Ba3Nb2O9Sr (P-3m1, No. 164), Cu at the Nb position (Cu_Nb), 1 in 4 by r2SCAN => unit-cell edge length a 5.909 Å, unit-cell parameter c 7.505 Å, average distance from the dopant site to its 3 nearest neighbors 1.848 Å, volume change per atom -3.591 %
(010)-oriented IrLa2Pd surface (P21/m, No. 11), 8.7 Å film by r2SCAN => near-Fermi-level density of states (DOS, window half-width ≈ 0.2 eV) 0.676 states/eV per atom
(110)-oriented Al3MnRh2 surface (P4/mmm, No. 123), 8.3 Å film by PBEsol => surface energy per unit area 2.1 J m⁻²
Pt3AuB4 (C222) by PBEsol => near-Fermi-level density of states (DOS, window half-width ≈ 0.4 eV) 0.289 states/eV per atom
AgBO2 (I-42d), H substituting for O, 1 in 16 by PBEsol => substitution energy 3.5 eV
FGdS (P4/nmm, No. 129), neutral F self-interstitial (F_i), 24-atom cell, from the pure elements by HSE06 (remark: doubtful: it includes the strain energy of another functional's geometry) => E_form 1.1 eV
Cd3Hg2Se2Te3 (Cm) by evGW@r2SCAN => computed largest energy gap near the Fermi level 0.474 eV, computed E_LUMO − E_HOMO 0.474 eV
(101)-oriented scheelite GeO4Zr surface, 8.8 Å film by HSE06 => electron affinity (EA) 2.0 eV
(110)-oriented Ga3Ni2Ru surface (P4/mmm, No. 123), 8.5 Å film by r2SCAN => mean nearest-neighbour distance 2.465 Å, film thickness (nucleus to nucleus) 6.589 Å, shortest interatomic contact 2.386 Å
(100)-oriented Pt5W surface (Cmmm, No. 65), 7.8 Å film by HISS => WF 5.4 eV
BiMg2O6P (Cmcm, No. 63), Ge at the P position (Ge_P), 1 in 4 by mBJ => total spin magnetic moment of the cell 1 μ_B, largest on-site spin moment 0.760 μ_B
ScSnZn (Pnma, No. 62) by PET-MAD-S 1.6 (machine-learned potential) => formation energy from the elements -0.5 eV/atom